Simulation summary

Q: What does r2SCAN give for Mg5Te3Se2 [I-4m2]?
A: The bulk modulus is 42 GPa.

Q: What does r2SCAN give for hexagonal Hf2InN [P63/mmc, hexagonal]?
A: The bulk modulus is 156 GPa.

Task: estimate the r2SCAN+rVV10 result for orthorhombic SrZnSnSe4 [Ama2, orthorhombic].
Answer: bulk modulus 37 GPa

Task: estimate the r2SCAN result for orthorhombic NiOsO4 [Cmmm, orthorhombic].
Answer: bulk modulus 198 GPa

Task: estimate the r2SCAN+rVV10 result for Mn2TiSe6 [P-3m1].
Answer: bulk modulus 35 GPa

Q: What does r2SCAN+rVV10 give for AgBe2AlTe4 [I-4]?
A: The bulk modulus is 56 GPa.

Q: What does r2SCAN+rVV10 give for triclinic SrAs2S4 [P1, triclinic]?
A: The bulk modulus is 25 GPa.

Q: What does r2SCAN give for monoclinic Ca2TaN3 [C2/c, monoclinic]?
A: The bulk modulus is 84 GPa.